crystal & symmetry & system & theory & result & expt. \\
\hline
α-cristobalite SiO2 & P41212 & (101) surface, 4.1 Å film & r²SCAN+D4 & ionization potential 8.71 eV & SiO2 (amorphous): ionisation energy 9.4 eV \\
IrThSi$_3$ & I4mm & neutral vacancy on the Th sublattice (VTh), supercell of 25 atoms & r2SCAN meta-GGA & near-Fermi-level density of states (DOS, window half-width ≈ 0.4 eV) 0.320 states/eV per atom & - \\